First-principles data

## Pd5Au6Zn (Immm, orthorhombic)
r²SCAN results
EFG Vzz (Zn): 1.80 ×10²¹ V/m²
(Vxx − Vyy)/Vzz at the Zn site: 0.29
absolute value of eQV_zz/h at the zinc nucleus: 5.31 MHz
highest NQR transition frequency for Zn: 1.57 MHz

## Ca3AsP2 (P-62m, hexagonal)
r2SCAN+rVV10 results
EFG Vzz (As): 30.1 ×10²¹ V/m²
(Vxx − Vyy)/Vzz at the As site: 0.00
absolute value of eQV_zz/h at the arsenic nucleus: 226 MHz
highest NQR transition frequency for As: 113 MHz
EFG Vzz (P): 12.7 ×10²¹ V/m²
(Vxx − Vyy)/Vzz at the P site: 0.00

## TlCuSbBr6 (C2, monoclinic)
r2SCAN+U+rVV10 results
EFG Vzz (Tl): -2.04 ×10²¹ V/m²
(Vxx − Vyy)/Vzz at the Tl site: 0.79
EFG Vzz (Cu): -11.0 ×10²¹ V/m²
(Vxx − Vyy)/Vzz at the Cu site: 0.02
absolute value of eQV_zz/h at the copper nucleus: 58.3 MHz
highest NQR transition frequency for Cu: 29.1 MHz

## YMg2Al6 (P6/mmm, hexagonal)
r²SCAN results
EFG Vzz (Al): 2.26 ×10²¹ V/m²
(Vxx − Vyy)/Vzz at the Al site: 1
absolute value of eQV_zz/h at the aluminum nucleus: 8.01 MHz
highest NQR transition frequency for Al: 2.12 MHz

## Zr3NiPd2Zn3 (P-62m, hexagonal)
r²SCAN results
EFG Vzz (Zn): -0.41 ×10²¹ V/m²
(Vxx − Vyy)/Vzz at the Zn site: 0.24
absolute value of eQV_zz/h at the zinc nucleus: 1.20 MHz
highest NQR transition frequency for Zn: 0.355 MHz

## CaCu2AlSi (Imm2, orthorhombic)
r²SCAN results
EFG Vzz (Ca): 1.48 ×10²¹ V/m²
(Vxx − Vyy)/Vzz at the Ca site: 0.24
absolute value of eQV_zz/h at the calcium nucleus: 1.46 MHz
highest NQR transition frequency for Ca: 0.311 MHz
EFG Vzz (Al): -0.78 ×10²¹ V/m²
(Vxx − Vyy)/Vzz at the Al site: 0.44

## PuFeAl (C2/m)
r²SCAN results
EFG Vzz (Fe): 9.32 ×10²¹ V/m²
(Vxx − Vyy)/Vzz at the Fe site: 0.40
EFG Vzz (Al): 1.93 ×10²¹ V/m²
(Vxx − Vyy)/Vzz at the Al site: 0.65
absolute value of eQV_zz/h at the aluminum nucleus: 6.83 MHz
highest NQR transition frequency for Al: 1.91 MHz

## LaNi3Cu2 (P6/mmm)
r²SCAN results
EFG Vzz (La): 8.49 ×10²¹ V/m²
(Vxx − Vyy)/Vzz at the La site: 0.00
absolute value of eQV_zz/h at the lanthanum nucleus: 42.3 MHz
highest NQR transition frequency for La: 9.06 MHz
EFG Vzz (Ni): -3.59 ×10²¹ V/m²
(Vxx − Vyy)/Vzz at the Ni site: 0.96